{"compound": "sapphire (Al₂O₃)", "system": "calcium–hafnium defect pair (Ca_Al–Hf_Al), charge -1, spin 1/2, about C3 symmetry", "method": "r²SCAN on HSE06 geometries", "total spin-up minus spin-down population of the Al atoms [electrons]": 0.03, "total spin-up minus spin-down population of the Ca atoms [electrons]": 0.07, "total spin-up minus spin-down population of the Hf atoms [electrons]": 0.60, "total spin-up minus spin-down population of the O atoms [electrons]": 0.31}
{"compound": "a-HfO₂ (6.7 OH/nm²)", "system": "O atom (bonded to H and Si, and to Hf of the surface; donating an H bond to O) of intact adsorbed SiMe3(OH), coverage 0.84 per nm²", "method": "r²SCAN ΔSCF on r²SCAN+rVV10 geometries", "remark": "not checked against measurements; one small patch, and a learned potential made the glass", "core-level O 1s binding-energy shift (relative to O bonded to H and Si in gaseous SiMe3(OH)) [eV]": -1.24, "initial-state part of the O 1s shift (relative to O bonded to H and Si in gaseous SiMe3(OH)) [eV]": 0.50, "final-state (screening) part of the O 1s shift (relative to O bonded to H and Si in gaseous SiMe3(OH)) [eV]": -1.74}
{"compound": "the gas-phase oxidative addition Ru(CH3)Cp(CO) + CH4 → RuH(CH3)2Cp(CO)", "method": "ωB97X-D3(BJ)", "TS entropy at 298 K and 1 bar relative to separated reactants (singlet pathway, step 2 of 2) [J/(mol K)]": -157.4, "ZPE(TS) − ΣZPE(separated reactants) for step 2 of 2 on the singlet path [kJ/mol]": 5.6}
{"compound": "beta-Ga2O3", "space_group": "C2/m", "system": "C on O's site next to Ca on Ga's site, in its lowest form at each charge", "method": "r2SCAN meta-GGA", "remark": "the pair may not be bound; its two charges lie on unlike sites or axes; not checked against measurements", "charge-state transition level (2-/0) referenced to the VBM [eV]": 2.74, "shift per unit pressure of the (0/-2) defect level measured from the valence band edge, E_T − E_V [meV/GPa]": 26, "pressure dependence of the (0/-2) level depth below E_C, d(E_C − E_T)/dP [meV/GPa]": 19}